Calculated properties

crystal & system & method & remark & VBM relative to the vacuum level above [eV] & E$_{C}$ − E$_{vac}$,top [eV] \\
\hline
SnSe$_{2}$ under SnSSe (Se-Sn-S from the bottom), AbC AcB-stacked bilayer & atomic planes listed from the bottom, A/B/C for anions, layers strained to share one in-plane unit cell & DFT (LDA) & not checked against measurements & -6.246 & -5.675 \\